First-principles data

crystal  symmetry  method  result
In4TeSeS2  P3m1  PBE+D3(BJ)  elastic constant C44 11.00 GPa; highest Γ-point phonon frequency of the simulation cell 254.2 1/cm; enthalpy of mixing ΔH_mix from the P3m1 end members In₂SeS and In₂TeS 4.481 meV per atom
trigonal Ga₂InP₂As  P3m1, no. 156  PET-OMAD-S (machine-learned potential)  elastic constant C44 29.86 GPa; Poisson's ratio (Voigt–Reuss–Hill average) 0.282; empirically estimated Vickers hardness 5.247 GPa
ScInO3  R3c  MACE-MPA-0 (machine-learned potential)  elastic constant C44 70.87 GPa
CsHfBr3  P63/mmc  PET-OMat-S (machine-learned potential)  elastic constant C44 8.36 GPa; highest Γ-point phonon frequency of the simulation cell 174.4 1/cm; Poisson's ratio (Voigt–Reuss–Hill average) 0.254; polycrystalline longitudinal elastic wave velocity v_l 2.252 km/s; transverse wave speed c_T in a polycrystalline solid 1.293 km/s; Debye temperature from elastic wave velocities 131.1 K
tetragonal BiLiPd₂  P4/mmm, no. 123  PET-OMat-S (machine-learned potential)  elastic constant C44 24.60 GPa; Poisson's ratio (Voigt–Reuss–Hill average) 0.409
SnGeSeTe  R3m  SevenNet-l3i5 (machine-learned potential)  elastic constant C44 15.27 GPa; Poisson's ratio (Voigt–Reuss–Hill average) 0.310; polycrystalline longitudinal elastic wave velocity v_l 3.029 km/s; transverse wave speed c_T in a polycrystalline solid 1.589 km/s; Debye temperature from elastic wave velocities 173.0 K
rhombohedral GaY₂N₃  R3, no. 146  PET-OMat-S+D3(BJ) (machine-learned potential)  elastic constant C44 62.96 GPa; highest Γ-point phonon frequency of the simulation cell 638.2 1/cm; Poisson's ratio (Voigt–Reuss–Hill average) 0.359; polycrystalline longitudinal elastic wave velocity v_l 5.824 km/s; transverse wave speed c_T in a polycrystalline solid 2.730 km/s; Debye temperature from elastic wave velocities 367.9 K
rhombohedral GaAl₂InO₆  R3, no. 146  MACE-MPA-0+D3(BJ) (machine-learned potential)  elastic constant C44 93.69 GPa; highest Γ-point phonon frequency of the simulation cell 685.7 1/cm; enthalpy of mixing ΔH_mix from the R3 end members InAl₃O₆ and InGa₃O₆ 9.318 meV per atom; Poisson's ratio (Voigt–Reuss–Hill average) 0.290; polycrystalline longitudinal elastic wave velocity v_l 7.786 km/s; transverse wave speed c_T in a polycrystalline solid 4.234 km/s
tetragonal Rh₆YLaB₂  P4/mmm, no. 123  DFT-PBE  elastic constant C44 57.47 GPa
hexagonal Au₃Ag₂Eu  P6/mmm, no. 191  MACE-MPA-0 (machine-learned potential)  elastic constant C44 24.14 GPa; highest Γ-point phonon frequency of the simulation cell 166.7 1/cm; enthalpy of mixing ΔH_mix from the P6/mmm end members EuAu₅ and EuAg₅ -15.73 meV per atom; Poisson's ratio (Voigt–Reuss–Hill average) 0.343; polycrystalline longitudinal elastic wave velocity v_l 3.066 km/s; transverse wave speed c_T in a polycrystalline solid 1.498 km/s
tetragonal Al₄PAs₃  I4̄2m, no. 121  MACE-MPA-0 (machine-learned potential)  elastic constant C44 51.85 GPa; Poisson's ratio (Voigt–Reuss–Hill average) 0.310; empirically estimated Vickers hardness 5.815 GPa; polycrystalline longitudinal elastic wave velocity v_l 6.482 km/s; transverse wave speed c_T in a polycrystalline solid 3.400 km/s; Debye temperature from elastic wave velocities 400.1 K
rhombohedral AlInO₃  R3m, no. 160  MACE-MPA-0 (machine-learned potential)  elastic constant C44 102.5 GPa; Poisson's ratio (Voigt–Reuss–Hill average) 0.297; polycrystalline longitudinal elastic wave velocity v_l 7.185 km/s; transverse wave speed c_T in a polycrystalline solid 3.859 km/s; Debye temperature from elastic wave velocities 572.9 K